| Crystal | System | Functional | Remark | Smallest bonded Ir–Ir distance [Å] | Upper end of the Ir–Ir bond-length range [Å] | Smallest r(Ir–C) to the adsorbed species [Å] | d_max(Ir–C) to the adsorbate [Å] |
|---|---|---|---|---|---|---|---|
| bare Ir(111) | surface Ir atom (bonded to 9 Ir, and to 2 C of the adsorbate; 0.3 Å above the adsorbate-free surface's top heavy atom; one of 2 alike) beside the adsorbed product of the step C5H5* → C5H4* + H* (earlier: Cp is adsorbed alone), coverage 0.98 per nm² | r2SCAN+rVV10 | the product may have lower forms | 2.72 | 2.89 | 2.32 | 2.33 |